Simulation summary

clean (110) surface of tungsten, full inhibitor layer of acetone (bound by acetone → C3H5O* + ½ H2), 1.48 nm² surface unit cell, packing density 4.7 molecules/nm²; r²SCAN+rVV10 (remark: this method missed its lab check on layers' densities and losses); total reaction energy of the layer divided by its number of molecules -1.70 eV; reaction energy for reinstating the most weakly bound molecule in the layer -0.75 eV
a-MoO3 with 4.1 OH/nm² (Mo native oxide model), full inhibitor layer of (dimethylamino)trimethylsilane (bound by SiMe3(NMe2) + H* → SiC3H9* + C2H7N), 1.46 nm² surface unit cell, packing density 2.7 molecules/nm²; ωB97M-V//r²SCAN+rVV10 (remark: r2SCAN+rVV10 missed its lab check on layers' densities and losses; one patch of a glass that a learned potential made); total reaction energy of the layer divided by its number of molecules -0.85 eV; reaction energy for reinstating the most weakly bound molecule in the layer -0.51 eV
a-SiO2 (4.1 OH/nm²), full inhibitor layer of CF3C2H4SH (bound by CF3C2H4SH + OH* → C3H4SF3* + H2O), 1.45 nm² surface unit cell, packing density 3.4 molecules/nm²; rev-vdW-DF2//r²SCAN+rVV10 (remark: r2SCAN+rVV10 missed its lab check on layers' densities and losses; one patch of a glass that a learned potential made; the full layer is unfavourable at 200 °C and 100 Pa; the slab has a lower form; this layer may not form); total reaction energy of the layer divided by its number of molecules 0.39 eV; reaction energy for reinstating the most weakly bound molecule in the layer 0.46 eV
clean TiN(100) surface, full inhibitor layer of 1,2,4-triazole (bound by triazole → C2H2N3* + ½ H2), 1.78 nm² surface unit cell, packing density 5.6 molecules/nm²; r²SCAN+rVV10 (remark: this method missed its lab check on layers' densities and losses); total reaction energy of the layer divided by its number of molecules -1.87 eV; reaction energy for reinstating the most weakly bound molecule in the layer -1.53 eV
bare Cu(111), full inhibitor layer of pyridine (bound by pyridine → C5H4N* + ½ H2), 1.48 nm² cell, 4.7 molecules per nm²; r²SCAN+rVV10 (remark: this method missed its lab check on layers' densities and losses; the full layer is unfavourable at 200 °C and 100 Pa); total reaction energy of the layer divided by its number of molecules -0.34 eV; reaction energy for reinstating the most weakly bound molecule in the layer -0.23 eV
clean (110) surface of molybdenum, full inhibitor layer of 1,3-dimethylimidazol-2-ylidene (bound by IMe → C5H7N2* + ½ H2), 1.54 nm² surface unit cell, packing density 2.6 molecules/nm²; optB88-vdW//r²SCAN+rVV10 (remark: r2SCAN+rVV10 missed its lab check on layers' densities and losses); total reaction energy of the layer divided by its number of molecules -2.42 eV; reaction energy for reinstating the most weakly bound molecule in the layer -1.83 eV
clean (0001) surface of ruthenium, full inhibitor layer of aniline (bound by aniline → C6H6N* + ½ H2), 1.57 nm² surface unit cell, packing density 1.9 molecules/nm²; optB88-vdW//r²SCAN+rVV10 (remark: r2SCAN+rVV10 missed its lab check on layers' densities and losses); total reaction energy of the layer divided by its number of molecules -2.10 eV; reaction energy for reinstating the most weakly bound molecule in the layer -1.85 eV
amorphous Al2O3 with 7.2 OH per nm², full inhibitor layer of trimethoxy(phenyl)silane (bound by SiPh(OMe)3 + H* → SiC8H11O2* + CH4O), 1.11 nm² cell, 2.7 molecules per nm²; ωB97M-V//r²SCAN+rVV10 (remark: r2SCAN+rVV10 missed its lab check on layers' densities and losses; one patch of a glass that a learned potential made; sensitive to the site; the full layer is bonded otherwise than a lone molecule; the slab has a lower form); total reaction energy of the layer divided by its number of molecules -0.97 eV; reaction energy for reinstating the most weakly bound molecule in the layer -0.94 eV
a-HfO2 (6.7 OH/nm²), full inhibitor layer of pinacolborane (bound by HBpin + H* → BC6H12O2* + H2), 1.19 nm² surface unit cell, packing density 3.3 molecules/nm²; r²SCAN+rVV10 (remark: this method missed its lab check on layers' densities and losses; one patch of a glass that a learned potential made; sensitive to the site; the full layer is bonded otherwise than a lone molecule); total reaction energy of the layer divided by its number of molecules -1.50 eV; reaction energy for reinstating the most weakly bound molecule in the layer -1.04 eV
a-TiO2 (4.1 OH/nm²), full inhibitor layer of pyridine (bound by pyridine + H* → C5H6N*), 1.46 nm² surface unit cell, packing density 1.4 molecules/nm²; r²SCAN+rVV10 (remark: this method missed its lab check on layers' densities and losses; one more molecule would fit; one patch of a glass that a learned potential made); total reaction energy of the layer divided by its number of molecules -1.25 eV; reaction energy for reinstating the most weakly bound molecule in the layer -1.05 eV
amorphous Si3N4 with surface densities of 4.3 NH2 and 4.3 NH per nm², full inhibitor layer of acetylacetone (enol) (bound by Hacac + NH2* → C5H7O2* + NH3), 1.16 nm² surface unit cell, packing density 3.4 molecules/nm²; optB88-vdW//r²SCAN+rVV10 (remark: r2SCAN+rVV10 missed its lab check on layers' densities and losses; one patch of a glass that a learned potential made; the slab has a lower form; this layer may not form); total reaction energy of the layer divided by its number of molecules -0.44 eV; reaction energy for reinstating the most weakly bound molecule in the layer -0.27 eV